First-principles data

amorphous InGaZnO4 (cooled at 270 K/ps), O atom (bonded to 1 Ga and 2 Zn; 2.60 Å from the defect) at interstitial H (charge -1; as H on metal; nearest metals Zn at 1.6 Å, In at 1.8 Å, Ga at 2.5 Å, Zn at 3.0 Å and In at 3.2 Å)
functional: LAK on r²SCAN geometries
remark: such values missed their lab check; a learned potential made the glass; usually not the lowest form at this charge
nuclear quadrupole coupling constant C_Q of ¹⁷O: 4.59 MHz